compound & symmetry & system & method & remark & 300 K Seebeck coefficient when doped to 1e+18 carriers per cubic centimeter [uV/K] & 300 K Seebeck coefficient when doped to 1e+19 carriers per cubic centimeter [uV/K] & 300 K Seebeck coefficient when doped to 1e+20 carriers per cubic centimeter [uV/K] & 300 K Seebeck coefficient when doped to 1e+21 carriers per cubic centimeter [uV/K] \\
\hline
SrSe2 & I4/mcm & electrons & r2SCAN + spin-orbit coupling & The undoped crystal's own electrons and holes change the coefficient by 10 μV/K or more up to 10¹⁸ per cm³ at 900 K, and the second set's often at heavier doping and lower temperature too. Those values hang on the gap, and on giving electrons and holes the same relaxation time. r2SCAN usually makes a gap too narrow. HSE06 gives these bands a gap of 1.47 eV & -579 & -382 & -197 & -79 \\